Calculated properties

Sb-doped MgZnO₂ (Pmc2₁), 6.25% Sb_Mg, 1.3×10²¹ cm⁻³, ordered alloy, periodic array of neutral dopants, at the undoped r2SCAN lattice, site symmetry m
functional: r2SCAN
remark: not checked against measurements; another form is close in energy, and other methods may prefer it
average Sb nearest-neighbor distance: 2.192 Å
length of the shortest bond to antimony: 2.022 Å
longest first-neighbour distance around the antimony atom: 2.698 Å
displacement of the Sb atom from its ideal lattice site: 0.14 Å
average bond length of the replaced host atom before doping: 1.964 Å
average linear lattice strain if the cell were allowed to relax: 0.593 %